{"formula": "Zr2Pt2Se7Te", "sg": "P3m1", "case": "+3.6% shear strain between [1-100] and [11-20]", "xc": "HSE06+D3(BJ)", "calculated band gap [eV]": 0.00}
{"formula": "SnCu2BaGe", "sg": "#107", "xc": "mBEEF", "calculated band gap [eV]": 0.00}
{"formula": "CuBiOTe", "sg": "P4/nmm", "xc": "GGA-PBEsol", "calculated band gap [eV]": 0.00, "measured": "band gap = 0.4 eV (approximate value)"}
{"formula": "Pt2YGe2", "sg": "#129", "xc": "HSE", "calculated band gap [eV]": 0.00}